Simulation summary

| Compound | Space group | Case | Theory | Remark | Result |
|---|---|---|---|---|---|
| InSbTe3 | No. 160 | - | LDA | doubtful | density of states within about 0.2 eV of the Fermi level 0.181 states/eV per atom |
| ordered Mo0.5W0.5N(11-20) | No. 187 | 5.7 Å thick layer | PBEsol | - | density of states within about 0.2 eV of the Fermi level 0.400 states/eV per atom |
| RuWO4 | - | (010)-cut slab, t_film ≈ 14 Å, surface ∥ parent {110}_tet, Se replacing the outermost O | r2SCAN+SOC | - | density of states within about 0.2 eV of the Fermi level 0.400 states/eV per atom |
| WC-type MoN(11-20) | No. 187 | 8.6 Å thick layer | PW91 | - | density of states within about 0.2 eV of the Fermi level 0.622 states/eV per atom |
| Cu2Sb | - | (001)-cut slab, thickness of about 12 Å, with substitution of the outermost Sb by Sn | PW91 | - | density of states within about 0.2 eV of the Fermi level 0.355 states/eV per atom |
| CaCO(100) | No. 107 | 5.4 Å thick layer | PBE+D3 | - | density of states within about 0.2 eV of the Fermi level 0.696 states/eV per atom |
| WMo2 | P-3m1 | (10-10) surface, 11.5 Å film | PBEsol | - | density of states within about 0.2 eV of the Fermi level 0.692 states/eV per atom |
| TiTaAl4 | Amm2 | (010) surface, 3.9 Å film | r2SCAN | - | density of states within about 0.2 eV of the Fermi level 0.517 states/eV per atom |
| rocksalt HfN(001) | - | 13.6 Å thick layer | PBE | - | density of states within about 0.2 eV of the Fermi level 0.272 states/eV per atom |
| Ta2PdS4Se2 | No. 8 | 2D sheet, 2L | PBEsol | - | density of states within about 0.2 eV of the Fermi level 0.148 states/eV per atom |
| CoNb4Si(101) | No. 124 | 7.7 Å thick layer | r2SCAN | - | density of states within about 0.2 eV of the Fermi level 0.964 states/eV per atom |
| CdPbTe2 | No. 166 | - | LDA | doubtful | density of states within about 0.2 eV of the Fermi level 0.179 states/eV per atom |
| L21 SnFeRu2(110) | - | 4.3 Å thick layer | PBEsol | - | density of states within about 0.2 eV of the Fermi level 1.432 states/eV per atom; spin polarisation near the Fermi level 19.47 %; largest spin moment on one atom 2.529 μB |
| HfTiSe4 | C2/m | sheet, 2 layers | PBE | doubtful | density of states within about 0.2 eV of the Fermi level 0.169 states/eV per atom |
| orthorhombic CuSe2 | - | - | r2SCAN+rVV10 | - | density of states within about 0.2 eV of the Fermi level 0.462 states/eV per atom |
| TiSiGe | P2/c | (001) surface, 6.0 Å film | PBE | - | density of states within about 0.2 eV of the Fermi level 0.694 states/eV per atom |
| TaNbTc2 | Fm-3m | (110) surface, 9.0 Å film | PBEsol | - | density of states within about 0.2 eV of the Fermi level 0.809 states/eV per atom |
| TiSe(001) | No. 62 | 9.3 Å thick layer | PBEsol | - | density of states within about 0.2 eV of the Fermi level 1.395 states/eV per atom |
| CuAl(11-20) | No. 187 | 9.7 Å thick layer | vdW-DF-cx | - | density of states within about 0.2 eV of the Fermi level 0.282 states/eV per atom |
| ordered Hf0.5Zr0.5C(110) | No. 123 | 4.7 Å thick layer | LDA | doubtful | density of states within about 0.2 eV of the Fermi level 0.087 states/eV per atom |
| ordered Ta0.5Nb0.5C(11-20) | No. 187 | 7.5 Å thick layer | PBE | - | density of states within about 0.2 eV of the Fermi level 0.404 states/eV per atom |
| Cu3Ni2 | No. 12 | - | PBEsol | doubtful | density of states within about 0.2 eV of the Fermi level 0.736 states/eV per atom |
| Al2V3TiC2(11-20) | No. 156 | 7.3 Å thick layer | revPBE | - | density of states within about 0.2 eV of the Fermi level 0.656 states/eV per atom |
| NiPtGe2(010) | No. 11 | 3.6 Å thick layer | PBEsol | - | density of states within about 0.2 eV of the Fermi level 0.504 states/eV per atom |